According to r2SCAN, the Th-Cu compound ThCu2 in P6/mmm has a DOS within ~0.2 eV of EF of 0.663 states/eV per atom and a Fermi velocity averaged over the Fermi surface of 4.297 10⁵ m/s.
According to PBEsol, Ti4VCN4 in Immm (+1.6% biaxial strain in the (001) plane, other dimensions held) has a DOS within ~0.2 eV of EF of 0.481 states/eV per atom, an E_strain of 10.34 meV atom⁻¹ and an average of the two in-plane principal stresses (tension taken as positive) of 10.96 GPa.
According to PBE, the scandium indium nitride Sc3InN4 in C2/m ((001) biaxial strain, ε = +2.25%) has a harmonic average of the effective mass of holes over crystal directions of 0.560 mₑ, an E_strain of 12.76 meV atom⁻¹ and an average of the two in-plane principal stresses (tension taken as positive) of 7.380 GPa.
At the PBE level, HfZrGeSiO8 in I-4 ((001) biaxial strain, ε = +1.6%) shows a mean atomic volume of 10.5 A^3/atom.
At the PET-OMat-S (machine-learned potential) level, bcc W ((001) biaxial strain, ε = -3%) shows an E_strain of 50.56 meV atom⁻¹ and an average of the two in-plane principal stresses (tension taken as positive) of -16.91 GPa.
At the BLYP level, the hafnium niobium oxide HfNbO4 in P-4m2 shows a DOS within ~0.2 eV of EF of 0.691 states/eV per atom.
According to PBE, the Fe-Ag-Ga compound FeAgGa2 in Amm2 has a net spin moment of 0.57 μB per atom.
At the PET-OMAD-S (machine-learned potential) level, HfSiC2 in Cm (+4.5% [010]/[100] shear strain) shows an E_strain of 5.128 meV atom⁻¹ and a τ_shear of 2.737 GPa.
At the WC level, the Fe-Ni compound Fe3Ni2 in Immm shows a DOS within ~0.2 eV of EF of 0.889 states/eV per atom, a spin polarization ratio near the Fermi energy of -48.23 % and a highest spin moment of any atom of 2.612 Bohr magnetons. Experiment gives Fe0.6Ni0.4 (alloy, Fm-3m) an ordered moment of 2.44 μB (polycrystal, for Fe, 298 K, disordered, neutron scattering).
At the LDA level, GeSi5N8 in Pm ((001) biaxial strain, ε = +0.75%) shows a theoretical VBM–CBM gap of 3.82 eV.
According to HSE06@PBE, cubic CsO4Cl in F-43m (+1% axial strain in the [110] direction) has a theoretical minimum direct energy gap of 7.202 eV.
At the PBEsol level, the Ru-Co compound Ru5Co in P-3m1 shows a DOS within ~0.4 eV of EF of 0.936 states/eV per atom, a spin polarization ratio near the Fermi energy of -3.76 % and a highest spin moment of any atom of 1.089 Bohr magnetons.
According to GFN1-xTB (tight binding), WMo3S3Se5 in P3m1 (remark: doubtful: it relaxed to a cell whose proportions differ from the given one's by over 8%) has a conduction-band effective mass of 0.92 mₑ.
At the PET-OMat-S (machine-learned potential) level, the sodium arsenide NaAs in P4/mmm shows a θD^el of 322.5 K.
At the PBEsol level, the magnesium titanium oxide MgTiO3 in R3m shows a harmonic average of the effective mass of holes over crystal directions of 1.458 mₑ.
According to HSE06, ZrPtS2Se2 in P3m1 has a theoretical VBM–CBM gap of 0.78 eV.